Computed values

compound, system, method, remark, shortest indium–sulfur distance for 6-coordinate indium [Å], max. In-S distance (In CN = 6) [Å], shortest copper–sulfur distance for 6-coordinate copper [Å], max. Cu-S distance (Cu CN = 6) [Å]
a CuInP2S6-type monolayer of CuInP2S6, "uniform polarization reversal at fixed lattice, at the transition state", r²SCAN+rVV10, not checked against measurements, 2.61, 2.73, 2.35, 3.11